crystal  symmetry  system  functional  largest magnetic moment on any atom calculated with r2SCAN+U+V [μB]
Fe2P2O7  No. 12  element: Fe  r2SCAN+U+V (U and V by linear response)  3.51
CrCuF6  No. 148  element: Cu  r2SCAN+U+V (U and V by linear response)  2.37
MnSiN2  No. 92  element: Mn  r2SCAN+U+V (U and V by linear response)  4.11
spinel Cr4FeCuS8  -  element: Fe  r2SCAN+U+V (U and V by linear response)  3.85